| Compound | Symmetry | Functional | Remark | Mixing enthalpy with respect to Fm-3m AlN and Fm-3m AlP [meV per atom] |
|---|---|---|---|---|
| Al4P3N | Pm-3m | DFT-r2SCAN | doubtful: the cell and its end members may not have kept one structure | 408.5 |
| Al4PN3 | Pm-3m, #221 | HISS | doubtful: the cell and its end members may not have kept one structure | 629.5 |